crystal & case & method & remark & quadrupole coupling C_Q of ⁶⁷Zn [MHz] \\
\hline
amorphous InGaZnO4 of low density (4.75 g/cm³) & Zn atom (bonded to 3 O; to 4 O without the defect; 2.45 Å from the defect) at an O vacancy holding two H (charge +2; as one H on metal and a hydroxyl; the missing O was bonded to 1 Ga and 2 Zn; nearest metals Ga at 1.8 Å, Zn at 2.5 Å, Zn at 2.8 Å, In at 3.1 Å and Ga at 3.7 Å) & LAK on r2SCAN geometries & such values missed their lab check; a learned potential made the glass & 52.2 \\